Computed values

| crystal | space group | lab value | method | Debye temperature ΘD from the average sound velocity [K] |
|---|---|---|---|---|
| TaRuNiAl | P4mm | - | r2SCAN | 333.6 |
| MgTiSe₃ | R-3 | - | PBE | 283.4 |
| rock-salt LaS | Fm-3m | Debye temperature 276 K (NaCl type, calorimetric, from specific heat at helium temperatures) | PBEsol | 314.6 |
| CuAu-type InGaP₂ | - | - | PBEsol | 350.4 |